First-principles data

1. tetragonal Mo2PbBaO8 (space group I-4): r²SCAN mass density 5.80 g/cc, decomposition energy ΔEd (compound minus competing phases) 6 meV atom⁻¹, energy of cohesion 5.60 eV atom⁻¹
2. tetragonal Cu2HgI4 (copper tetraiodomercurate) (space group P-4m2): r²SCAN mass density 5.81 g/cc, decomposition energy ΔEd (compound minus competing phases) 23 meV atom⁻¹, energy of cohesion 2.15 eV atom⁻¹ [measured: Cu2HgI4 (α, tetragonal): density 6.116 g/cm³]
3. hexagonal boron nitride: r²SCAN+D4 mass density 2.31 g/cc, decomposition energy ΔEd (compound minus competing phases) -1246 meV atom⁻¹ [measured: density 2.25 g/cm³ (graphite-like, crystal specific gravity)]
4. orthorhombic Cs2SrN12 (space group Cmcm): r²SCAN mass density 3.18 g/cc, decomposition energy ΔEd (compound minus competing phases) 30 meV atom⁻¹, energy of cohesion 4.25 eV atom⁻¹
5. cubic CeRb2Br6 (space group Fm-3m): r²SCAN+rVV10 mass density 4.13 g/cc, decomposition energy ΔEd (compound minus competing phases) 6 meV atom⁻¹, energy of cohesion 3.58 eV atom⁻¹
6. ReIrP (space group F-43m): GGA-PBEsol mass density 15.75 g/cc, DOS at EF 0.71 per eV per atom
7. orthorhombic Sc2Pb2O5 (space group Pbam): r²SCAN mass density 7.29 g/cc, decomposition energy ΔEd (compound minus competing phases) 144 meV atom⁻¹, energy of cohesion 5.65 eV atom⁻¹
8. orthorhombic AlY2Si2 (space group Immm): GGA-PBE mass density 4.24 g/cc, decomposition energy ΔEd (compound minus competing phases) -14 meV atom⁻¹, energy of cohesion 4.93 eV atom⁻¹, DOS at EF 0.53 per eV per atom